Calculated properties

Neutral Al on the C site (AlC) in aluminum carbide (Al₂C) in P6₃/mmc, hexagonal (54 atoms per supercell) was studied in DFT-PBEsol, where its density of states within about 0.4 eV of the Fermi level equals 0.179 states/eV per atom.
Within DFT-PBEsol, the (001) surface of protactinium chloride (PaCl₄) in I4₁/amd, tetragonal (slab thickness = 11.2 Å) is found to have a mean distance to the nearest neighbour of 2.632 Å, a distance between the film's outermost nuclei of 10.29 Å and a shortest distance between two atoms of 2.497 Å.
Sr2NF in Fd-3m was studied in SevenNet-l3i5 (machine-learned potential) (remark: without LO-TO splitting), where its top optical phonon equals 401 cm⁻¹.
Neutral Al on the Ag site (AlAg) (site 2 of 2) in intermetallic Ag₃ZnAl₆ in P3̄m1, trigonal (40 atoms per supercell, pure elements as reference) was studied in PET-OMat-S (machine-learned potential), where its defect formation energy equals 0.49 eV.
Within SevenNet-l3i5+D3(BJ) (machine-learned potential), half-Heusler TiIrAs in F4̄3m, cubic is found to have a bulk modulus of 167 GPa.
The (100) surface of strontium technetium oxide (SrTcO₃) in C2/m, monoclinic (slab thickness = 12.2 Å) was studied in HISS, where its computed smallest direct gap equals 2.165 eV.
Within DFT-r2SCAN, intermetallic Ir₄Ni in I4/m, tetragonal is found to have a volume of 13.6 Å³ per atom.
A neutral native As interstitial (Asᵢ) in BaSbAsO₆ in P312, trigonal (27 atoms per supercell) was studied in DFT-r2SCAN, where its computed widest gap near the Fermi level equals 2.689 eV and its computed gap between filled and empty levels equals 0.000 eV.
A neutral Zr monovacancy (VZr) in intermetallic ZrAuCu₄ in F4̄3m, cubic (24 atoms per supercell, pure elements as reference) was studied in DFT-HSE06 (remark: doubtful: it includes the strain energy of another functional's geometry), where its defect formation energy equals 3.10 eV.
Ge₇C in Pm, monoclinic was studied in DFT (LDA), where its density of states within about 0.4 eV of the Fermi level equals 0.115 states/eV per atom.
Sn substituting for In (site 6 of 6) in IrIn6Se2S in P1 (16.7% Sn) was studied in DFT-PBEsol, where its lattice constant a equals 6.863 Å, its lattice constant b equals 6.696 Å, its lattice constant c equals 7.540 Å, its mean distance from the doped site to its 4 nearest neighbours equals 2.648 Å and its change in volume per atom equals 2.639 %.
Within MACE-MPA-0+D3(BJ) (machine-learned potential), a Sn-on-Al substitution (SnAl) in sodalite-type Sr₄Al₆O₁₂S (1-in-12 replacement) is found to have a substitution energy of 5.29 eV.
Within DFT-HSE06, the YCo₂BGe (100) surface in I4mm, tetragonal (slab thickness = 5.6 Å) (remark: doubtful: it includes the strain energy of another functional's geometry) is found to have a surface energy of 2.26 J/m².
intermetallic La₂Pd₄ZnHg₃ in C222, orthorhombic was studied in DFT-r2SCAN, where its density of states within about 0.4 eV of the Fermi level equals 0.499 states/eV per atom and its energy of mixing from LaPd2Zn2 and LaPd2Hg2 in the I4/mmm structure equals 2.842 meV/atom.
Within DFT-PBEsol, NbVMo2B4 in Amm2 is found to have a volume of 10.1 Å³ per atom.
the NaBTiO₄ (100) surface in I4̄, tetragonal (slab thickness = 12.3 Å) was studied in HISS, where its electron affinity equals 3.58 eV.